Task: estimate the DFT (r2SCAN) result for TaTiO₃N [P2₁2₁2₁, #19].
Answer: net moment 0.00 μB per atom

Q: What does DFT (r2SCAN) give for CsIn(TeO3)BrCl [P21/c]?
A: The theoretical band gap is 3.67 eV.